Simulation summary

[r2SCAN+rVV10] Si(100)-p(2×2) (clean, buckled dimers), band of the rock of CH3 bonded to Si (mixed with the antisymmetric Si-C stretch of CH3 bonded to Si; the 2nd highest in wavenumber of 3 such; 2 modes per cell) at the reacting site after the step SiMe3Cl → SiMe3* + Cl*, 1.2 nm² surface cell (remark: the product may have lower forms): lowest harmonic frequency in the band = 738 cm⁻¹, harmonic wavenumber of the highest mode in the band = 744 cm⁻¹